DFT results

Hf(101̄1) (P6₃/mmc)/BiNbO₄(010) (Pnna) interface by r²SCAN+rVV10 => shortest interfacial contact distance 1.99 Å, interface dipole potential 1.72 eV
C(110) (Fd3̄m)/SrBiO₃(101̄) (P2₁/c) interface by r²SCAN+rVV10 => shortest interfacial contact distance 1.38 Å
Y₃Ge₅(011) (Fdd2)/BaTe₃(001) (P4̄2₁m) interface by r²SCAN+rVV10 => shortest interfacial contact distance 2.62 Å, interface dipole potential -0.790 eV
ZrN(100) (Fm3̄m)/LaAlO₃(100) (Pm3̄m) interface, fit 2 by r²SCAN+rVV10 => shortest interfacial contact distance 2.03 Å, interface dipole potential -0.270 eV
Au(100) (Fm3̄m)/SrSe(100) (Fm3̄m) interface by r²SCAN+rVV10 => shortest interfacial contact distance 2.68 Å, interface dipole potential 1.85 eV
CrSi₂(101̄0) (P6₂22)/Cu₂O(110) (Pn3̄m) interface by r²SCAN+rVV10 => shortest interfacial contact distance 1.90 Å
F-43m GaP(100) on P41212 SiO2(001) by r²SCAN+rVV10 => shortest interfacial contact distance 1.82 Å, interface dipole potential -1.89 eV
CuGaO₂(011̄2) (R3̄m)/Si(100) (Fd3̄m) interface by r²SCAN+rVV10 => shortest interfacial contact distance 1.73 Å, interface dipole potential -0.590 eV
Nb₂Se(100) (C2/m)/RbSmS₂(101̄4) (R3̄m) interface, fit 2 by r²SCAN+rVV10 => shortest interfacial contact distance 2.59 Å, interface dipole potential 1.52 eV
Al(100) (Fm3̄m)/KTaO₃(100) (Pm3̄m) interface by r²SCAN+rVV10 => shortest interfacial contact distance 1.80 Å, interface dipole potential 2.36 eV
Au(100) (Fm3̄m)/SrZn₂P₂(0001) (P3̄m1) interface by r²SCAN+rVV10 => shortest interfacial contact distance 2.53 Å, interface dipole potential 0.844 eV
Cu₂ZnSnS₄(001) (I4̄)/HfO₂(001) (P4₂/nmc) interface, fit 2 by r²SCAN+rVV10 => shortest interfacial contact distance 2.00 Å
Pd₃Sn(110) (Pm3̄m)/ZnGeAs₂(110) (I4̄2d) interface by r²SCAN+rVV10 => shortest interfacial contact distance 2.37 Å, interface dipole potential -0.446 eV
Ta(111) (Im3̄m)/BaNb₂O₆(021) (C222₁) interface by r²SCAN+rVV10 => shortest interfacial contact distance 1.95 Å, interface dipole potential 0.889 eV
Cmcm TaB(010) on Fm-3m KCl(100) by r²SCAN+rVV10 => shortest interfacial contact distance 2.64 Å, interface dipole potential 2.84 eV
C(111) (Fd3̄m)/AgGaS₂(101) (I4̄2d) interface by r²SCAN+rVV10 => shortest interfacial contact distance 1.85 Å